Computed values

tetragonal Zr2TaC3 (space group I4/mmm)
functional: DFT-PBE
out-of-plane (c-axis) ρλ product: 12.82 10⁻¹⁶ Ω m²

collapsed tetragonal CaFe2As2 (space group I4/mmm)
functional: DFT-PBEsol
out-of-plane (c-axis) ρλ product: 13.54 10⁻¹⁶ Ω m²

rhombohedral PtSnO2 (space group R-3m), at the lattice parameters of PtCoO2
functional: DFT-PBEsol
remark: doubtful
out-of-plane (c-axis) ρλ product: 14.45 10⁻¹⁶ Ω m²

trigonal TaWMoN3 (space group P3m1)
functional: DFT-PBEsol
out-of-plane (c-axis) ρλ product: 10.19 10⁻¹⁶ Ω m²

Ga3N2As (space group P3m1)
functional: DFT-PBE
out-of-plane (c-axis) ρλ product: 90.24 10⁻¹⁶ Ω m²

trigonal HfTa2C3 (space group P-3m1)
functional: DFT-PBE
out-of-plane (c-axis) ρλ product: 11.56 10⁻¹⁶ Ω m²

tetragonal WTaGe2Si2 (space group P4/mmm)
functional: DFT-PBEsol
out-of-plane (c-axis) ρλ product: 43.56 10⁻¹⁶ Ω m²
modulus of rigidity (Hill average): 156.0 GPa
Hill-averaged Young's modulus: 369.8 GPa
single-crystal elastic constant C11: 326.2 GPa
single-crystal elastic constant C12: 144.0 GPa
single-crystal elastic constant C13: 99.99 GPa

L10 AuCu
functional: DFT-PBEsol
out-of-plane (c-axis) ρλ product: 8.643 10⁻¹⁶ Ω m²

PdNiIn (space group P4/nmm)
functional: DFT-PBEsol
out-of-plane (c-axis) ρλ product: 8.986 10⁻¹⁶ Ω m²

GaBi (space group P4/nmm), on the lattice of InBi
functional: DFT-PBEsol
out-of-plane (c-axis) ρλ product: 33.04 10⁻¹⁶ Ω m²

Hf2VCN2 (space group P3m1)
functional: DFT-PBE
out-of-plane (c-axis) ρλ product: 24.53 10⁻¹⁶ Ω m²

Ni3O2 (space group R-3m)
functional: DFT-PBE
out-of-plane (c-axis) ρλ product: 20.36 10⁻¹⁶ Ω m²

1T-TiTe2 (space group P-3m1)
functional: PBE+D3(BJ)
remark: doubtful
out-of-plane (c-axis) ρλ product: 47.81 10⁻¹⁶ Ω m²

Pt2CuAl (space group I-4m2)
functional: DFT-PBEsol
out-of-plane (c-axis) ρλ product: 6.599 10⁻¹⁶ Ω m²
Poisson's ratio (Voigt–Reuss–Hill average): 0.401
polycrystalline longitudinal sound velocity: 4.367 km s⁻¹
vt (polycrystal): 1.773 km s⁻¹
θD^el: 248.8 K

tetragonal Sc2BC2 (space group I4/mmm)
functional: DFT-PBE
out-of-plane (c-axis) ρλ product: 10.33 10⁻¹⁶ Ω m²

hexagonal Ni2SnBi (space group P-6m2), at the lattice parameters of Cu2SnBi
functional: DFT-PBEsol
out-of-plane (c-axis) ρλ product: 17.92 10⁻¹⁶ Ω m²

trigonal AuCuSnBi (space group P3m1)
functional: DFT-PBE
out-of-plane (c-axis) ρλ product: 12.98 10⁻¹⁶ Ω m²

tetragonal CaPd2As2 (space group I4/mmm)
functional: DFT-PBE
out-of-plane (c-axis) ρλ product: 10.48 10⁻¹⁶ Ω m²

trigonal ordered Nb0.5Ta0.5N (space group P-3m1)
functional: DFT-PBEsol
remark: doubtful
out-of-plane (c-axis) ρλ product: 17.03 10⁻¹⁶ Ω m²

AgAl3 (space group R-3m)
functional: DFT-PBE
out-of-plane (c-axis) ρλ product: 7.376 10⁻¹⁶ Ω m²

tetragonal CuAuSn (space group I4/mmm)
functional: DFT-PBE
out-of-plane (c-axis) ρλ product: 14.98 10⁻¹⁶ Ω m²

tetragonal SrCu2Ge2 (space group I4/mmm), at the lattice parameters of LaCu2Ge2
functional: DFT-PBEsol
out-of-plane (c-axis) ρλ product: 9.960 10⁻¹⁶ Ω m²

trigonal In3N2As (space group P3m1)
functional: DFT-PBE
out-of-plane (c-axis) ρλ product: 88.42 10⁻¹⁶ Ω m²

trigonal RuNiCu (space group P3m1), at the lattice parameters of CoNiCu
functional: DFT-PBEsol
out-of-plane (c-axis) ρλ product: 8.244 10⁻¹⁶ Ω m²

hexagonal Be (space group P6_3/mmc), external pressure of 4 GPa
functional: DFT-PBEsol
out-of-plane (c-axis) ρλ product: 24.96 10⁻¹⁶ Ω m²

tetragonal VWN (space group P4/nmm)
functional: DFT-PBEsol
out-of-plane (c-axis) ρλ product: 48.89 10⁻¹⁶ Ω m²

3R-TaSe2
functional: PBE+D3(BJ)
out-of-plane (c-axis) ρλ product: 113.6 10⁻¹⁶ Ω m²

tetragonal BaRh2B2 (space group I4/mmm)
functional: DFT-PBE
out-of-plane (c-axis) ρλ product: 47.11 10⁻¹⁶ Ω m²

trigonal Cu2Pt3 (space group P-3m1)
functional: DFT-PBE
out-of-plane (c-axis) ρλ product: 6.708 10⁻¹⁶ Ω m²

tetragonal Ta2Si (space group I4/mcm)
functional: DFT-PBEsol
out-of-plane (c-axis) ρλ product: 16.12 10⁻¹⁶ Ω m²

Ta2Co (space group I4/mcm)
functional: DFT-PBEsol
out-of-plane (c-axis) ρλ product: 12.57 10⁻¹⁶ Ω m²

tetragonal YNi2Si2 (space group I4/mmm)
functional: DFT-PBEsol
out-of-plane (c-axis) ρλ product: 7.552 10⁻¹⁶ Ω m²